Calculated properties

Formula & Space group & Functional & Energy above hull [meV/atom] & Cohesive energy [eV/atom] & Density [g/cm³] \\
\hline
CuGa2Cl8 & P21/c & r²SCAN+rVV10 & 0.0 & 3.10 & 2.89 \\